DFT results

crystal; symmetry; theory; result
Co2PaCeP2; P-3m1; r²SCAN; resistivity × MFP, worst axis 64.2 ×10⁻¹⁶ Ω m²
BiPd2Te; Pbcm; r²SCAN; "intraband plasma frequency 4.11 eV; rms band velocity at the Fermi level 5.79 ×10⁵ m/s; ρ0λ product 18.5 ×10⁻¹⁶ Ω m²; minimum unscreened plasma frequency 3.81 eV; max. plasma freq. 4.26 eV; ρ × λ (best axis) 16.9 ×10⁻¹⁶ Ω m²"
HoNaP2O7; P21/c; r²SCAN; "electric field gradient Vzz at Na -0.69 ×10²¹ V/m²; asymmetry parameter η of the Na EFG tensor 0.32; magnitude of the Na quadrupole coupling constant 1.74 MHz; highest pure quadrupole resonance frequency of sodium 0.886 MHz"
Y6Sb5Te; C2/m; r2SCAN+rVV10; "single-crystal elastic constant C11 120 GPa; single-crystal elastic constant C12 32.7 GPa; single-crystal elastic constant C13 47.0 GPa; single-crystal elastic constant C22 120 GPa; single-crystal elastic constant C23 47.0 GPa; single-crystal elastic constant C33 105 GPa"
AuPtSc2; P4/mmm; r²SCAN; "ε2^inter(0.5 eV) 32; ε2^inter(0.75 eV) 12; ε2^inter(1 eV) 8.0; ε2^inter(1.25 eV) 6.5; ε2^inter(1.5 eV) 5.6; ε2^inter(2 eV) 4.6"
Ba5GaAl5; P-6m2; r²SCAN; g(EF) 0.49 per eV per atom
MnVNb; Imma; r²SCAN; resistivity × MFP, worst axis 24.7 ×10⁻¹⁶ Ω m²
V2MnTeO7; P-1; HSE; "maximum absolute local magnetic moment on Mn (atomic-sphere integration) 4.14 μ_B; maximum absolute local magnetic moment on V (atomic-sphere integration) 0.82 μ_B"
K3Ac3ZrS8; R-3m; r2SCAN+rVV10 shifted to the HSE06 gap; "long-wavelength index of refraction 2.15; ε∞ 4.60; index of refraction n for 589 nm light 2.27; long-wavelength birefringence 0.156; 589 nm birefringence 0.202; constringence 11"
CuCs2Br5; I4mm; HSE; theoretical electronic band gap 0.91 eV
Ag2PdLa2; Amm2; r²SCAN; "ε2^inter(0.5 eV) 71; ε2^inter(0.75 eV) 45; ε2^inter(1 eV) 35; ε2^inter(1.25 eV) 24; ε2^inter(1.5 eV) 16; ε2^inter(2 eV) 10"
Mg2KRb2H7; I4/mmm; r²SCAN; "mn* parallel to the (001) plane 0.60 m_e; electron effective mass along c 3.4 m_e"